First-principles data

- KLaS2 (potassium lanthanum sulfide) (No. 166), at 4.5 GPa: PBEsol volumetric strain -8.730 %
- wurtzite beryllium oxide, at 20 GPa: PBEsol volumetric strain -7.583 %
- CaC2 (calcium carbide) (No. 139), at 15 GPa: PBEsol volumetric strain -16.07 %
- Co2ZrSi2 (cobalt zirconium silicide) (No. 139), at 15 GPa: PBEsol volumetric strain -6.309 %
- AlB2-type TaB2 (P6/mmm), at 6 GPa: PBEsol volumetric strain -1.800 %
- dolomite CaMgC2O6 (No. 148), at 9 GPa: PBEsol volumetric strain -7.845 %
- rutile magnesium fluoride (No. 136), at 9 GPa: PBEsol volumetric strain -7.237 %
- 211 MAX phase vanadium aluminum carbide, at 9 GPa: PBEsol volumetric strain -4.315 %
- Hf2N2S (No. 164), at 12 GPa: PBEsol volumetric strain -5.711 %
- hexagonal WC (P-6m2), at 7.5 GPa: PBEsol volumetric strain -1.762 %
- defect chalcopyrite cadmium thiogallate, at 6 GPa: PBEsol volumetric strain -10.67 %
- CsNaS (cesium sodium sulfide) (No. 129), at 1.5 GPa: PBEsol volumetric strain -5.451 %
- BaMg2Sb2 (P-3m1), at 1.5 GPa: PBEsol volumetric strain -3.454 %
- matlockite-type BaFCl (No. 129), at 6 GPa: PBEsol volumetric strain -9.376 %
- w-aluminum nitride, at 6 GPa: PBEsol volumetric strain -2.780 %
- α-AlF3 (R-3c), at 5 GPa: PBEsol volumetric strain -10.41 %
- argutite (germanium dioxide), at 4 GPa: PBEsol volumetric strain -1.685 %
- smithsonite (zinc carbonate), at 5 GPa: PBEsol volumetric strain -3.621 %
- NaN3 (R-3m), at 9 GPa: PBEsol volumetric strain -20.17 %
- rhombohedral potassium niobate, at 4 GPa: PBEsol volumetric strain -2.610 %
- tetragonal PbTiO3 (P4mm), at 10 GPa: PBEsol volumetric strain -8.043 %
- CdCN2 (cadmium cyanamide) (No. 166), at 10 GPa: PBEsol volumetric strain -8.670 %
- breithauptite (nickel antimonide), at 15 GPa: PBEsol volumetric strain -8.863 %
- berndtite (tin disulfide) (No. 164), at 1 GPa: PBE+D3(BJ) volumetric strain -3.059 %
- MgBe2N2 (magnesium beryllium nitride) (No. 164), at 3 GPa: PBEsol volumetric strain -1.506 %
- Hf2Ge (hafnium germanide) (No. 140), at 3 GPa: PBEsol volumetric strain -2.009 %
- Ca2PI (No. 166), at 2 GPa: PBEsol volumetric strain -4.805 %
- PtS (platinum(II) sulfide) (No. 131), at 6 GPa: PBEsol volumetric strain -3.922 %
- hcp hafnium, at 3 GPa: PBEsol volumetric strain -2.468 %
- Ca2ZnN2 (calcium zinc nitride) (No. 139), at 16 GPa: PBEsol volumetric strain -12.77 %
- Ti2CGe MAX phase, at 9 GPa: PBEsol volumetric strain -4.718 %
- AlB2-type yttrium diboride, at 4 GPa: PBEsol volumetric strain -2.195 %